Simulation summary

Within r²SCAN, the 121Sb Mössbauer spectrum of Pb₂Ba₃SbO₉ (#2) is found to have a Sb IS vs. InSb of 6.47 mm/s and a Sb quadrupole coupling constant of -0.36 mm/s.

Within HSE, LaPtTe (C2/m) is found to have a calculated smallest valence-to-conduction band separation at the same k-point of 0.88 eV, a calculated band-gap energy (incl. SOC) of 0.07 eV and a calculated lowest direct energy gap with spin–orbit effects of 0.83 eV.

Within r²SCAN, magnesium titanium boride (MgTiB₄) (#191) is found to have a size of the Ti NMR quadrupolar coupling CQ of 15.8 MHz, a highest nuclear quadrupole resonance frequency of titanium of 3.39 MHz, an electric field gradient (EFG) Vzz at boron nuclei of 0.89 ×10²¹ V/m², a B-site field-gradient asymmetry parameter of 0.00, a size of the B NMR quadrupolar coupling CQ of 0.872 MHz and a highest nuclear quadrupole resonance frequency of boron of 0.436 MHz.

copper magnesium chromium sulfide (Cu₂MgCr₄S₈) (#166) was studied in r²SCAN, where its E_above_hull equals 20 meV per atom, its cohesive energy per atom equals 4.12 eV per atom and its theoretical density equals 4.06 g/cm3.

vanadium tungsten silicide (V₅WSi₂) (#115) was studied in r²SCAN (remark: metallic, and in good metals electrons carry most of the heat), where its B/G equals 2.05, its compressional wave velocity equals 6.85 km/s, its shear-wave speed cs equals 3.73 km/s, its mean sound speed equals 4.16 km/s, its θ_Debye equals 524 K and its κ_min equals 1.4 W/mK.

lanthanum bismuth antimonide (La₄BiSb₂) (#122) was studied in r²SCAN+rVV10, where its La magnetic moment equals 0.15 μ_B.

Within r²SCAN, the Ba-In-Sn compound Ba₂In₂Sn₅ (#123) is found to have an electric field gradient (EFG) Vzz at indium nuclei of -2.33 ×10²¹ V/m², an In-site field-gradient asymmetry parameter of 0.00, a size of the In NMR quadrupolar coupling CQ of 43.5 MHz and a highest nuclear quadrupole resonance frequency of indium of 7.26 MHz.

Within r²SCAN+U, Li4NiTaO6 (C2) is found to have an electron effective mass for density of states calculations of 4.4 m0, an effective conduction band density of states (300 K) of 2.3e+20 cm^-3, a separation between the lowest conduction band and the next one of the same spin of 1.53 eV, a mh of 2.9 m0, a density of states effective mass of holes of 3.5 m0 and a valence band effective density of states Nv at 300 K of 1.7e+20 cm^-3.

vanadium chromium cobalt silicide (VCrCoSi) (#216) was studied in r²SCAN, where its σ_abs/V for a small spherical nanoparticle in water at λ = 400–700 nm equals 6.1 μm²/μm³ and its σ_abs/V for a small spherical nanoparticle in water at λ = 700–1350 nm equals 2.3 μm²/μm³.

FeTaO₄ (iron orthotantalate) (#35) was studied in r²SCAN+U, where its nearest-neighbour Ta–O distance equals 1.91 angstrom and its nearest-neighbour Fe–O distance equals 1.97 angstrom.

Zr2Pd3In (P-3m1) was studied in r²SCAN, where its number of 4d electrons per zirconium atom in filled states equals 2.9, its barycentre of the filled part of the Zr 4d band referenced to the Fermi energy equals -2.65 eV, its number of 4d electrons per palladium atom in filled states equals 9.2, its barycentre of the filled part of the Pd 4d band referenced to the Fermi energy equals -3.66 eV, its number of 5s electrons per indium atom in filled states equals 1.2 and its barycentre of the filled part of the In 5s band referenced to the Fermi energy equals -6.21 eV.

Zr2VMn3 (P63/mmc) was studied in r²SCAN, where its number of 4d electrons per zirconium atom in filled states equals 3.2, its barycentre of the filled part of the Zr 4d band referenced to the Fermi energy equals -1.84 eV, its number of 3d electrons per vanadium atom in filled states equals 3.9, its barycentre of the filled part of the V 3d band referenced to the Fermi energy equals -1.81 eV, its number of 3d electrons per manganese atom in filled states equals 5.7 and its barycentre of the filled part of the Mn 3d band referenced to the Fermi energy equals -2.34 eV.

Fe₅Li₅Si₇O₂₄ (#1) was studied in r²SCAN+U, where its magnetization M equals 0.1 μB/atom.

sodium terbium selenide (NaTbSe₂) (#166) was studied in HSE (remark: 4f levels left out), where its calculated bandgap equals 2.6 eV.

the Ca-Pt-In compound Ca₈PtIn₂ (#12) was studied in r²SCAN, where its bulk modulus equals 29 GPa.

Within r²SCAN, La2Zn2In3 (Cmcm) is found to have a nearest-neighbour Zn–In distance of 2.66 angstrom and a nearest-neighbour La–In distance of 3.32 angstrom.

the Sr-Zn-Ga compound Sr₃Zn₄Ga₄ (#71) was studied in r²SCAN, where its nearest-neighbour Zn–Ga distance equals 2.53 angstrom, its nearest-neighbour Sr–Ga distance equals 3.32 angstrom and its nearest-neighbour Sr–Zn distance equals 3.35 angstrom.

lanthanum phosphide (LaP₇) (#14) was studied in r²SCAN, where its electron effective mass for density of states calculations equals 2.0 m0, its effective conduction band density of states (300 K) equals 7.2e+19 cm^-3, its energy separation between the two lowest conduction bands equals 0.00 eV, its mh equals 1.5 m0, its density of states effective mass of holes equals 3.4 m0 and its valence band effective density of states Nv at 300 K equals 1.5e+20 cm^-3.

Within r²SCAN, lanthanum scandium sulfide (LaSc₃S₆) (#11) is found to have a nearest-neighbour Sc–S distance of 2.51 angstrom and a nearest-neighbour La–S distance of 2.91 angstrom.

the Sc-Zr-Ni compound ScZr₅Ni₆ (#71) was studied in r²SCAN, where its nearest-neighbour Sc–Ni distance equals 2.63 angstrom and its nearest-neighbour Zr–Ni distance equals 2.68 angstrom.

Within HSE, CaMnSe2 (R-3m) is found to have a calculated smallest valence-to-conduction band separation at the same k-point of 2.91 eV.

K2Na2NpS4 (C2/m) was studied in r²SCAN+rVV10, where its magnitude of the spin contribution to the neptunium magnetic moment in the presence of SOC equals 2.78 μ_B.

the Ca-Pd-Cu compound Ca₂Pd₃Cu (#166) was studied in r²SCAN, where its ħω_p equals 4.30 eV, its root mean square (RMS) electron velocity on the Fermi surface equals 6.02 ×10⁵ m/s, its bulk resistivity × electron mean free path equals 16.9 ×10⁻¹⁶ Ω m², its minimum unscreened plasma frequency equals 4.15 eV, its highest plasma frequency ωp in any direction equals 4.57 eV and its ρ0λ along the best axis equals 15.3 ×10⁻¹⁶ Ω m².

Within r²SCAN+rVV10 shifted to the HSE06 gap, InGaTeSe (P3m1) is found to have a calculated E_onset − Eg of 0.02 eV, an absorption threshold for vertical transitions at α = 10 μm⁻¹ of 2.26 eV, a direct absorption coefficient at 589 nm of 6.3 per μm and an ideal PCE at 0.5 μm absorber thickness (direct transitions only) of 15.6 %.